DFT results

According to GGA-PBEsol, Ir substituting for Al at the coincidence interface of IrAl(110) with O-terminated α-quartz SiO2(0001) (one antisite atom per 1.27 nm², matched at 10:6 surface cells, rotated by 0°, SiO2 strained by 1.4% and -0.6%) (remark: the same calculation in r2SCAN missed its lab check; an idealized interface, with no sites tried inside the SiO2; the partner has distorted; the conductor would break within itself first; the fracture surfaces are metastable; the bare oxygen-rich face may have a lower form) has a Rice-Wang change in the work of separation per antisite atom (negative if embrittling) (antisite atom on the IrAl fracture surface) of -0.88 eV.